Within HSE06, F_O in a-InGaZnO4 (O site, defect-free cell: d(O–Ga) = 1.86 Å, d(O–In) = 2.17 Å, d(O–Zn) = 2.18, 2.19 Å) (remark: a learned potential made the glass; not checked against measurements; one site in one model) is found to have a Fermi level, counted upwards from the conduction band minimum, at which the ion takes two electrons and parts into a neutral O vacancy and a distant ion (charge +1) of 0.57 eV.
Within HSE06, substitutional F at the O site in a-InGaZnO with In:Ga:Zn = 2:1:1 (oxygen position formerly bound to gallium (1.79 Å), zinc (1.93 Å) and indium (2.08 Å)) (remark: a learned potential made the glass; not checked against measurements; one site in one model) is found to have a Fermi level, counted upwards from the conduction band minimum, at which the ion takes two electrons and parts into a neutral O vacancy and a distant ion (charge +1) of 0.69 eV.
fluorine incorporated in place of oxygen in an amorphous In-Zn-O network (In-to-Zn ratio of 1 to 1) (averaged across sites) was studied in HSE06 (relaxed in HSE06) (remark: a learned potential made the glass; not checked against measurements; the sites that gave a value needn't be typical; some of the neutral vacancies are shallow in r2SCAN, and may ionise in a larger cell), where its Fermi level, counted upwards from the conduction band minimum, at which the ion takes two electrons and parts into a neutral O vacancy and a distant ion (charge +1) equals 0.70 eV.
Within r2SCAN, F on O's site in amorphous Ga-Zn oxide (Ga:Zn = 1:1) (at an O site originally bonded to Ga at 1.86 Å, Ga at 1.87 Å, Zn at 1.93 Å) (remark: a learned potential made the glass; not checked against measurements; one site in one model) is found to have a Fermi level, counted upwards from the conduction band minimum, at which the ion takes two electrons and parts into a neutral O vacancy and a distant ion (charge +1) of -0.02 eV.
Within DD-PBE0, F on O's site in amorphous In-Zn oxide (In:Zn = 1:5) (at an O site originally bonded to Zn at 1.96 Å, Zn at 1.98 Å, Zn at 2.00 Å, In at 2.23 Å) (remark: a learned potential made the glass; not checked against measurements; one site in one model) is found to have a Fermi level, counted upwards from the conduction band minimum, at which the ion takes two electrons and parts into a neutral O vacancy and a distant ion (charge +1) of 0.65 eV.
Within HSE06 (relaxed in HSE06), chlorine incorporated in place of oxygen in an amorphous Ga-Zn-O network (Ga-to-Zn ratio of 1 to 5) (on O site, pre-defect bond distances 1.84 Å to Ga and 1.96/2.06/2.15 Å to Zn) (remark: a learned potential made the glass; not checked against measurements; one site in one model) is found to have a Fermi level, counted upwards from the conduction band minimum, at which the ion takes two electrons and parts into a neutral O vacancy and a distant ion (charge +1) of -0.20 eV.
Within HSE06 (relaxed in HSE06), chlorine incorporated in place of oxygen in an amorphous In-Zn-O network (In-to-Zn ratio of 1 to 2) (parent site O, CN = 3: Zn (1.88 Å), In (2.03 Å), In (2.05 Å)) (remark: a learned potential made the glass; not checked against measurements; one site in one model; includes a lasting rearrangement of the glass) is found to have a Fermi level, counted upwards from the conduction band minimum, at which the ion takes two electrons and parts into a neutral O vacancy and a distant ion (charge +1) of 0.33 eV.
Within HISS, chlorine incorporated in place of oxygen in an amorphous In-Ga-O network (In-to-Ga ratio of 1 to 1) (on O site, pre-defect bond distances 2.02 Å to Ga and 2.09/2.17/2.33 Å to In) (remark: a learned potential made the glass; not checked against measurements; one site in one model) is found to have a Fermi level, counted upwards from the conduction band minimum, at which the ion takes two electrons and parts into a neutral O vacancy and a distant ion (charge +1) of -0.26 eV.
Within HSE06 (relaxed in HSE06), Cl on O's site in amorphous Ga-Zn oxide (Ga:Zn = 2:1) (at an O site originally bonded to Ga at 1.85 Å, Ga at 2.03 Å, Zn at 2.12 Å, Zn at 2.15 Å) (remark: a learned potential made the glass; not checked against measurements; one site in one model) is found to have a Fermi level, counted upwards from the conduction band minimum, at which the ion takes two electrons and parts into a neutral O vacancy and a distant ion (charge +1) of 0.35 eV.
Within r2SCAN, chlorine incorporated in place of oxygen in an amorphous In-Ga-O network (In-to-Ga ratio of 1 to 2) (parent site O, CN = 3: Ga (1.82 Å), In (2.10 Å), In (2.21 Å)) (remark: a learned potential made the glass; not checked against measurements; one site in one model) is found to have a Fermi level, counted upwards from the conduction band minimum, at which the ion takes two electrons and parts into a neutral O vacancy and a distant ion (charge +1) of 0.92 eV.
F on O's site in amorphous In-Ga-Zn oxide (In:Ga:Zn = 2:3:1) (mean over 4 sites with 1 In + 2 Ga around the replaced O) was studied in HSE06 (remark: a learned potential made the glass; not checked against measurements; some of the neutral vacancies are shallow in r2SCAN, and may ionise in a larger cell), where its Fermi level, counted upwards from the conduction band minimum, at which the ion takes two electrons and parts into a neutral O vacancy and a distant ion (charge +1) equals 0.42 eV.
Within r2SCAN, substitutional F at the O site in a-InGaZnO with In:Ga:Zn = 3:1:2 (O site, defect-free cell: d(O–Ga) = 1.85 Å, d(O–Zn) = 2.02, 2.05 Å, d(O–In) = 2.11 Å) (remark: a learned potential made the glass; not checked against measurements; one site in one model) is found to have a Fermi level, counted upwards from the conduction band minimum, at which the ion takes two electrons and parts into a neutral O vacancy and a distant ion (charge +1) of 0.71 eV.